DFT results

Within PET-MAD-S 1.6+D3(BJ) (machine-learned potential), In6P4SbAs (Cm, No. 8) is found to have a longitudinal wave velocity of the polycrystalline aggregate of 4.334 km/s, a speed of sound (shear waves, polycrystal) of 2.285 km/s and a Debye temperature (elastic) of 253.2 K.
Within DFT (PBE), the (1 0 0) surface plane of TiTa2Nb2N5 (C2/m, No. 12) (d_slab = 10.4 Å) (remark: doubtful: it includes the strain energy of another functional's geometry) is found to have a surface energy per unit area of 1.78 J m-2.
Within SevenNet-0+D3(BJ) (machine-learned potential), the (0001) surface plane of NaMo3S3 (P63/m, No. 176) (d_slab = 4.4 Å) is found to have a surface energy per unit area of 1.08 J m-2.
Within PBE+D3, a neutral Sn vacancy in KInSn (F-43m, No. 216) (supercell size: 24 atoms) is found to have an electronic density of states near the Fermi level (within about 0.4 eV) of 0.276 states/eV per atom.
Within DFT (PBEsol), a Pt-on-Au substitution in AuGaAl (R-3m, No. 166) (on 1 of 8 sublattice sites) (remark: doubtful) is found to have a unit-cell edge length c of 20.87 Å.
Within DFT-LDA, TiGe2O6 (C2, No. 5) is found to have a shear modulus (VRH average) of 15.56 GPa, an E_Hill of 39.27 GPa, a frequency of the highest optical mode at Γ in the computed cell of 948.9 cm^-1, an energy relative to the composition-weighted average of GeO2 and TiO2 in their P3221 forms of -6.264 meV per atom, a Poisson's ratio (Voigt–Reuss–Hill average) of 0.262 and a longitudinal wave velocity of the polycrystalline aggregate of 3.557 km/s.
Within DFT (PBE), the (0 1 0) surface plane of TaNbC2 (R-3m, No. 166) (d_slab = 6.3 Å) is found to have an electronic density of states near the Fermi level (within about 0.2 eV) of 0.413 states/eV per atom.
The (1 0 0) surface plane of Al2GaAs3 (I-4m2, No. 119) (d_slab = 4.0 Å) was studied in HSE06 hybrid DFT, where its calculated lowest direct bandgap equals 2.575 eV.